At the DFT-LDA level, NbW$_{2}$MoS$_{5}$Te$_{3}$ (Pm) ((001) plane strained biaxially by -3%) shows a near-Fermi-level density of states (DOS, window half-width ≈ 0.4 eV) of 0.345 states/eV per atom, an energy relative to the unstrained structure of 23.28 meV per atom and an average of the two in-plane principal stresses (tension taken as positive) of -6.869 GPa. According to DFT-LDA, Ag$_{5}$CuIn$_{2}$ (Pmm2) has a near-Fermi-level density of states (DOS, window half-width ≈ 0.2 eV) of 0.341 states/eV per atom. At the GW (G₀W₀@PBE) level, AlBN$_{2}$ (Cm) shows a computed direct gap E$_{g}$,dir of 4.007 eV. According to r2SCAN meta-GGA, Rb$_{3}$PdMnO$_{4}$ (Cmcm) has a magnetic moment per atom of 0.00 μB/atom. At the LDA (VWN) level, NbMo$_{3}$ (P4/mmm) shows a computed band gap of 0.00 eV. According to GFN1-xTB (tight binding), WMo$_{3}$Se$_{8}$ (Pmm2) ((010) plane strained biaxially by +0.75%) (remark: doubtful: it relaxed to a cell whose proportions differ from the given one's by over 8%) has a hole conductivity effective mass (directional harmonic mean) of 0.936 m_e, an energy relative to the unstrained structure of 1.034 meV per atom and an average of the two in-plane principal stresses (tension taken as positive) of 1.151 GPa. At the HSE06 hybrid DFT level, CaMgCl$_{4}$ (P4/mmm) shows a computed direct gap E$_{g}$,dir of 4.581 eV. At the DFT (PBEsol) level, ScNiZn (Cmcm) shows a heat of formation of -0.49 eV/atom.